Calculated properties

Formula	Space group	System	Theory	Remark	Result
Ti3MnPd4	P4/mmm	-	vdW-DF3-opt1	-	D(E) averaged from about 0.4 eV below to about 0.4 eV above EF 0.668 states/eV per atom
NbTa2NiAl8	Fmmm	-	DFT (r2SCAN)	-	volume per atom 15.4 Å³ per atom
IrAsTe	Pmn21	Ir_Te^{0} center, 24 atoms per supercell	PBEsol+SOC	-	calculated E_gap (HOMO-LUMO) 0.000 eV
CsHSe	R3m	-	PET-OMat-S (machine-learned potential)	-	volume per atom 35.9 Å³ per atom
MgZrAu6	C2/m	Ta_Zr center, sublattice concentration 1/4	DFT (LDA)	-	D(E) averaged from about 0.4 eV below to about 0.4 eV above EF 0.361 states/eV per atom
Mn2Pd4InSn	R-3m	Sn_Pd^{0} center (next to 1 In, 4 Mn and 3 Sn), 32 atoms per supercell	DFT (PBEsol)	-	average outward displacement of the defect's nearest neighbors 0.101 Å; largest displacement magnitude among host-lattice atoms 0.329 Å
In4Ga4PSb7	Pm	Ge substituting for Ga (site 1 of 4), 1 in 8	PET-OMat-S (machine-learned potential)	-	substitutional energy 0.73 eV
MgHg2Te3	Cc	(0 1 0) surface, 6.9 Å thick film	DFT (r2SCAN)	-	electron affinity (EA) 3.75 eV
CaAl2Si2-type BaMg2As2	P-3m1	(11-20) surface, 6.7 Å thick film	DFT (LDA)	doubtful: it includes the strain energy of another functional's geometry	surface formation energy 0.91 J/m^2
SrAgCrTe3	P21/m	(0 1 0) surface, 6.3 Å thick film	DFT (r2SCAN)	-	surface formation energy 0.61 J/m^2
La2AsSe	I41/amd	neutral La vacancy, 32-atom cell	DFT (r2SCAN)	-	average outward displacement of the defect's nearest neighbors 0.057 Å; largest displacement magnitude among host-lattice atoms 0.088 Å
Zr3S2Se4	-	V_Zr^{0} center (next to 4 S and 2 Se) in a sheet, 27 atoms per supercell	mBEEF	-	calculated largest eigenvalue gap in the neighborhood of the Fermi level 1.805 eV; calculated E_gap (HOMO-LUMO) 1.805 eV
Ga3AlN2P2	R3m	(11-20) surface, 3.5 Å film	hybrid DFT (HSE06)	-	calculated min. direct gap 3.420 eV
Pt2AuZn3	P4/mmm	-	DFT (r2SCAN)	-	D(E) averaged from about 0.2 eV below to about 0.2 eV above EF 0.244 states/eV per atom
Ta2Mo2CN	P-3m1	-	HSEsol	-	D(E) averaged from about 0.4 eV below to about 0.4 eV above EF 0.419 states/eV per atom
CaFeNiAs2	I-4m2	(1 0 0) surface, 7.9 Å thick film	DFT (r2SCAN)	not the ground state	electron work function 4.26 eV
europic fluoride (EuF3)	Pnma	-	hybrid DFT (HSE06)	doubtful	calculated largest eigenvalue gap in the neighborhood of the Fermi level 4.998 eV
Hg3S2Se	P3m1	(11-20) surface, 4.2 Å thick film	HSEsol+SOC	-	calculated min. direct gap 1.960 eV
RbMnCl2Br	I4/mcm	-	optB88-vdW	-	largest single-site spin moment (m_max) 4.417 μ_B
MgPtPdAl	F-43m	-	MACE-MPA-0 (machine-learned potential)	-	incompressibility 137 GPa
Si2GeSn	R-3m	Sb_Si center (next to 3 Ge and 1 Sn), sublattice concentration 1/16	r2SCAN+rVV10	-	D(E) averaged from about 0.4 eV below to about 0.4 eV above EF 0.160 states/eV per atom
indium orthoniobate (InNbO4)	C2/m	Lu_In center, sublattice concentration 1/6	DD-r2SCANH	-	calculated largest eigenvalue gap in the neighborhood of the Fermi level 6.042 eV; calculated E_gap (HOMO-LUMO) 6.042 eV
Th2Tl2Au2SeS5	Amm2	-	PBE0	doubtful: it includes the strain energy of another functional's geometry	formation energy referenced to the Cmcm phases of ThTlAuSe3 and ThTlAuS3 2.933 meV atom⁻¹
Sr2YAsO6	R-3	Si substituting for As, 1 in 4	hybrid DFT (HSE06)	doubtful: it includes the strain energy of another functional's geometry	substitutional energy -1.57 eV
Ga2AlB2P5	Cm	-	PET-OMAD-S+D3(BJ) (machine-learned potential)	-	incompressibility 109 GPa
CsRbLiSb	P21/m	-	revTPSS	-	electron effective mass 0.19 m₀
Sc3VO6	R-3	-	DFT (PBEsol)	-	single-crystal elastic constant C13 147.6 GPa; single-crystal elastic constant C33 243.5 GPa; single-crystal elastic constant C44 72.15 GPa; largest single-site spin moment (m_max) 1.587 μ_B; Poisson's ratio (Voigt–Reuss–Hill average) 0.329
Ti2PtAgAl2	P-6m2	(11-20) surface, 4.4 Å thick film	HSE03	-	calculated energy gap 0.00 eV
In4S3Se3	C2	(1 0 0) surface, 4.9 Å thick film	hybrid DFT (HSE06)	-	surface formation energy 0.30 J/m^2
CaRhZn	Pnma	(0 1 0) surface, 6.6 Å thick film	DFT (r2SCAN)	-	electron work function 3.33 eV
NbMo15	Pm-3m	neutral Mo vacancy (site 2 of 4), 32-atom cell	DFT (r2SCAN)	-	average outward displacement of the defect's nearest neighbors -0.015 Å; largest displacement magnitude among host-lattice atoms 0.035 Å
KCO2H	Cmcm	(1 0 0) surface, 5.8 Å thick film	DFT (PBEsol)	-	surface formation energy 0.25 J/m^2